Computed values

ferroelectric orthorhombic (Pca2_1) HfO<sub>2</sub>(111) sandwiched between short-circuited Ag(111) electrodes, 6 cation planes thick, fcc Ag strained to fit the film, abrupt single-domain model, polarization counted from cubic fluorite | r2SCAN+rVV10 (remark: not checked against measurements; the electrode is strained by up to 7.0%; an electrode reconstructed) | zero-field P<sub>z</sub> of the mid-film structure (cubic fluorite reference): 26.3 μC/cm² | D (mid-film): 24.5 μC/cm² | perpendicular strain ε<sub>⊥</sub> at the centre of the film, measured from bulk with the same in-plane lattice: 0.1 %
wurtzite-type Ga<sub>0.67</sub>Sc<sub>0.33</sub>N(0001) capacitor with N-terminated HfN(111) electrodes at zero bias, 8 cation planes thick, ordered alloy with zigzag chains of the rarer cation, rock-salt HfN strained to fit the film, abrupt single-domain model | r2SCAN+rVV10 (remark: not checked against measurements; an electrode reconstructed) | zero-field P<sub>z</sub> of the mid-film structure (layered hexagonal reference): 108.3 μC/cm² | D (mid-film): 103.4 μC/cm² | perpendicular strain ε<sub>⊥</sub> at the centre of the film, measured from bulk with the same in-plane lattice: -0.4 %
TiC(001)/P4mm-PbZr<sub>0.5</sub>Ti<sub>0.5</sub>O<sub>3</sub>(001)/TiC(001) capacitor under short-circuit boundary conditions, 17 cation planes thick, ending in (Zr,Ti)O2, ordered alloy, rock-salt TiC strained to fit the film, abrupt single-domain model | r2SCAN+rVV10 (remark: not checked against measurements; the electrode is strained by up to 7.7%; carriers spilled into the film in r2SCAN+rVV10, so barriers and fields reflect a pinned band edge, not the interface) | out-of-plane polarization of the mid-film structure, evaluated at zero field: 75.9 μC/cm² | D (mid-film): 73.9 μC/cm²
short-circuited RuAl(110)/Hf<sub>0.5</sub>Zr<sub>0.5</sub>O<sub>2</sub>(001)/RuAl(110) capacitor with a ferroelectric Pca2_1 film, 8 cation planes thick, ordered alloy, CsCl-type RuAl strained to fit the film, abrupt single-domain model, polarization counted from cubic fluorite, with 1/2 H added for each outermost cation at its top interface, polarized away from the top interface | r2SCAN+rVV10 (remark: not checked against measurements) | zero-field P<sub>z</sub> of the mid-film structure (cubic fluorite reference): 56.4 μC/cm² | D (mid-film): 57.0 μC/cm² | perpendicular strain ε<sub>⊥</sub> at the centre of the film, measured from bulk with the same in-plane lattice: -0.1 % | bulk value of the average out-of-plane cation–anion polar shift: 0.29 Å
polar Pca2_1 ZrO<sub>2</sub>(111) slab between the (0001) faces of two ruthenium electrodes shorted together, 10 cation planes thick, hcp Ru strained to fit the film, abrupt single-domain model, polarization counted from cubic fluorite | r2SCAN+rVV10 (remark: not checked against measurements) | zero-field P<sub>z</sub> of the mid-film structure (cubic fluorite reference): 33.9 μC/cm² | D (mid-film): 34.4 μC/cm² | perpendicular strain ε<sub>⊥</sub> at the centre of the film, measured from bulk with the same in-plane lattice: 0.0 % | bulk value of the average out-of-plane cation–anion polar shift: 0.17 Å
short-circuited TiC(111)/Pca2_1-HfO<sub>2</sub>(001)/TiC(111) heterostructure with each electrode terminated by its Ti plane, 8 cation planes thick, rock-salt TiC strained to fit the film, abrupt single-domain model, polarization counted from cubic fluorite | r2SCAN+rVV10 (remark: not checked against measurements; the film became distorted at an interface) | zero-field P<sub>z</sub> of the mid-film structure (cubic fluorite reference): 51.3 μC/cm² | D (mid-film): 49.9 μC/cm² | perpendicular strain ε<sub>⊥</sub> at the centre of the film, measured from bulk with the same in-plane lattice: 0.1 % | bulk value of the average out-of-plane cation–anion polar shift: 0.29 Å
wurtzite-type AlN(0001) capacitor with Ti-terminated TiN(111) electrodes at zero bias, 8 cation planes thick, rock-salt TiN strained to fit the film, abrupt single-domain model, with 1/3 N added for each outermost cation at its top interface, polarized toward the top interface | r2SCAN+rVV10 (remark: not checked against measurements) | zero-field P<sub>z</sub> of the mid-film structure (layered hexagonal reference): 137.7 μC/cm² | D (mid-film): 139.8 μC/cm² | perpendicular strain ε<sub>⊥</sub> at the centre of the film, measured from bulk with the same in-plane lattice: 0.2 % | bulk value of the average out-of-plane cation–anion polar shift: 0.59 Å
a shorted capacitor of polar (Pca21) ZrO2 (001) between Ti-ended TiN(111) electrodes, 8 cation planes thick, rock-salt TiN strained to fit the film, abrupt single-domain model, polarization counted from cubic fluorite, with 1 O removed for each outermost cation at its top interface, polarized away from the top interface | r2SCAN+rVV10 (remark: not checked against measurements; a band edge is near the Fermi level in r2SCAN+rVV10, so carriers may spill into the film) | zero-field P<sub>z</sub> of the mid-film structure (cubic fluorite reference): 42.0 μC/cm² | D (mid-film): 39.7 μC/cm²
a shorted capacitor of tetragonal (P4mm) BaTiO3 (001) on SrO-ended SrRuO3(001) and under Pt(001), 17 cation planes thick, ending in TiO2, cubic perovskite SrRuO3 and fcc Pt strained to fit the film, abrupt single-domain model, polarized away from the top interface, reached by spontaneous reversal from the opposite polarity | r2SCAN+rVV10 (remark: not checked against measurements; a band edge is near the Fermi level in r2SCAN+rVV10, so carriers may spill into the film) | out-of-plane polarization of the mid-film structure, evaluated at zero field: 32.0 μC/cm²
wurtzite Al<sub>0.67</sub>Sc<sub>0.33</sub>N(0001) thin-film capacitor with its top and bottom Ni(111) electrodes shorted together, 8 cation planes thick, ordered alloy with zigzag chains of the rarer cation, fcc Ni strained to fit the film, abrupt single-domain model | r2SCAN+rVV10 (remark: not checked against measurements) | zero-field P<sub>z</sub> of the mid-film structure (layered hexagonal reference): 106.9 μC/cm² | D (mid-film): 107.1 μC/cm² | perpendicular strain ε<sub>⊥</sub> at the centre of the film, measured from bulk with the same in-plane lattice: 0.2 % | bulk value of the average out-of-plane cation–anion polar shift: 0.50 Å